Simulation summary

- beta-gallium sesquioxide (C2/m), lanthanum-on-gallium substitution (LaGa), octahedral Ga site, neutral: DFT-PBEsol lanthanum–oxygen separation for the 5th to 6th closest neighbouring oxygen atoms 2.42 Å, radial spring constant between lanthanum and the 5th to 6th closest oxygen atoms 3.7 eV/Å²